Simulation summary

ZnBa3ON2 (P4/mmm) by DD-r2SCANH with spin-orbit coupling → excess of the least direct gap over the band gap by DD-r2SCANH 0.00 eV
Hf3ZrO8 (P1), (1-11) surface by r²SCAN → surface energy 1.42 J/m²
CdZn4Se5 (I-4m2) by r2SCAN+rVV10 → net magnetic moment 0.00 μB per atom
β-Ge3N4 (P63/m), temperature: 300, mass of: Ge, mass: 28.1 by Boltzmann equation in r2SCAN, with Ge's mass set to 28.1 → mean lattice thermal conductivity at 300 K by the Boltzmann equation in r2SCAN, with one element's mass changed 79.10 W/(m K), lattice thermal conductivity in its best direction at 300 K by the Boltzmann equation in r2SCAN, with one element's mass changed 135.78 W/(m K), lattice thermal conductivity in its worst direction at 300 K by the Boltzmann equation in r2SCAN, with one element's mass changed 50.76 W/(m K), ratio of the best direction's lattice thermal conductivity to the worst's at 300 K by the Boltzmann equation in r2SCAN, with one element's mass changed 2.68, mean lattice thermal conductivity with one isotope of each element at 300 K by the Boltzmann equation in r2SCAN, with one element's mass changed 84.19 W/(m K), mean width of the phonons, as a share of their frequency, at 300 K by the Boltzmann equation in r2SCAN, with one element's mass changed 0.37 %
Nb5Si4 (P41212) by r²SCAN → ratio of the second-greatest to the greatest of the three principal plasma energies 1, share of sunlight that a flat surface absorbs 39 %, transmittance of daylight through a film 10 nm thick 29.2 %, plasmonic quality −ε1/ε2 at 555 nm 0.00, reflectance at 555 nm 48 %, contrast of the reflectance between polarisations at 555 nm 1 points
Ge3Te4 (R-3m) by Boltzmann equation in r2SCAN+rVV10 → share of the lattice thermal conductivity that is tunnelling between modes at 300 K by the Boltzmann equation in r2SCAN 9.00 %, mean width of the phonons, as a share of their frequency, at 300 K by the Boltzmann equation in r2SCAN 2.60 %
Sc2Ba2O5 (Pbam) by DD-r2SCANH with spin-orbit coupling → excess of the least direct gap over the band gap by DD-r2SCANH 0.15 eV
2H-WS2 (P63/mmc) by r2SCAN+rVV10 → shear modulus 43 GPa, Young's modulus 105 GPa [expt.: WS2 (P63/mmc): Young's modulus 302.4 GPa (monolayer)]
14H-SiC (P3m1), (11-20) surface by r²SCAN → ionization potential 5.56 eV [expt.: SiC (cubic, F-43m): ionisation energy 7 eV (photoemission threshold)]
Cr2O5P (C2/c) by r2SCAN+U → volume 11.2 Å³ per atom
SnPb3Te4 (P4/mmm) by r2SCAN+rVV10 → formation energy -0.43 eV per atom
Ni7Sr3N4 (Immm) by r2SCAN+DMFT at 600 K with no U on the anions, paramagnetic, from the conductivity under 0.5 eV → plasma energy of the conductivity under 0.5 eV by DMFT 2.94 eV